DFT results

Formula & Space group & Case & Method & Remark & Result & measured \\
\hline
TlBiTe$_{2}$ & R$\bar{3}$m, no. 166 & - & PET-OMAD-S (machine-learned potential) & without LO-TO splitting & highest phonon wavenumber at q = 0 (without LO–TO splitting) 112 cm⁻¹ & - \\
InBP$_{2}$ & P$\bar{4}$m2, no. 115 & - & PBE & - & calculated bandgap 0.18 eV & - \\
Nb$_{3}$CN$_{2}$ & I4/mmm, no. 139 & - & r²SCAN & - & lowest q = 0 optical phonon frequency ν$_{opt}$ (minus sign if imaginary) 127.3 cm⁻¹ & - \\
ZrSiO$_{4}$ & I4$_{1}$/amd, no. 141 & at 10 GPa & PET-OMAD-S (machine-learned potential) & - & elastic stiffness constant C$_{44}$ 107.6 GPa; Poisson's ratio from the Hill-averaged bulk and shear moduli 0.320; longitudinal sound velocity v$_{l}$ (polycrystalline) 9.034 km/s; transverse acoustic velocity v$_{T}$ in polycrystalline form 4.646 km/s; Debye temperature Θ$_{D}$ from the average sound velocity 708.8 K & ZrSiO4 (zircon, I41/amd) at ambient pressure: C44 = 113.6 GPa (single crystal, set iii of three), Poisson's ratio = 0.25 (298 K), longitudinal speed of sound = 8.935 km/s (single crystal, 298 K, Hill average from single-crystal elastic constants, ultrasonic pulse), transverse speed of sound = 4.828 km/s (single crystal, 298 K, Hill average from single-crystal elastic constants, ultrasonic pulse), Debye temperature = 725 K (from elastic constants) \\
ZrSiC$_{2}$ & P3m1, no. 156 & - & PBEsol & without LO-TO splitting & highest phonon wavenumber at q = 0 (without LO–TO splitting) 766 cm⁻¹ & - \\
antiperovskite K$_{3}$AuO & - & -1.5% biaxial strain in the (001) plane, other dimensions held & r²SCAN & doubtful & orientationally averaged effective hole mass (harmonic average) 1.939 m_0 & - \\
YZr$_{3}$B$_{8}$ & P6/mmm, no. 191 & - & PBEsol & - & density of states N(E) averaged over approximately E$_{F}$ ± 0.4 eV 0.154 states/eV per atom; G$_{Hill}$ 224.8 GPa; Young's modulus (Voigt–Reuss–Hill average) 508.5 GPa; elastic stiffness constant C$_{11}$ 540.3 GPa; elastic stiffness constant C$_{12}$ 47.15 GPa; elastic stiffness constant C$_{13}$ 118.5 GPa & - \\
Pd & - & - & PBEsol & - & density of states N(E) averaged over approximately E$_{F}$ ± 0.2 eV 2.120 states/eV per atom; ⟨v$_{F}$⟩ 2.958 10⁵ m/s; isotropically averaged Drude plasma energy 7.484 eV; direction-averaged ρλ 4.056 10⁻¹⁶ Ω m² & plasma energy = 6.5 eV (crystalline, Drude fit) \\
3C-SiC & - & at 9 GPa & LDA & - & orientationally averaged effective hole mass (harmonic average) 0.500 m_0 & SiC (3C, F-43m) at ambient pressure: hole mass = 0.45 m_e \\
SiGe & P-3m1 & +3% biaxial strain in the (0001) plane & Tersoff (force field) & - & E$_{strain}$ 22.70 meV atom⁻¹; mean in-plane stress (negative in compression) 5.444 GPa & - \\
Bi & P6$_{3}$/mmc, no. 194 & - & WC & doubtful: it includes the strain energy of another functional's geometry & total-energy difference E − E_R$\bar{3}$m 94.36 meV atom⁻¹ & - \\
GaAl2NP2 & P3m1 & -2.25% biaxial strain in the (0001) plane & PBEsol & without LO-TO splitting & highest phonon wavenumber at q = 0 (without LO–TO splitting) 580 cm⁻¹ & - \\
WVN & R3m, no. 160 & - & LDA & - & density of states N(E) averaged over approximately E$_{F}$ ± 0.2 eV 0.614 states/eV per atom; ⟨v$_{F}$⟩ 3.522 10⁵ m/s & - \\
antiperovskite Ca$_{3}$NSb & - & +1.2% uniaxial strain along [001] & PBEsol & - & density ρ 3.811 g/cm^3; mean distance to the closest neighbouring atom 2.601 Å; shortest N–neighbor distance in the first coordination shell 2.396 Å; largest N–ligand distance in the first coordination shell 2.429 Å; mean strain normal to the load axis -0.194 % & - \\
L10 NbIr & - & - & PBEsol & - & enthalpy of formation -0.53 eV atom⁻¹ & - \\
YLuV$_{2}$O$_{8}$ & I$\bar{4}$m2, no. 119 & - & LDA & - & compression modulus 156 GPa & - \\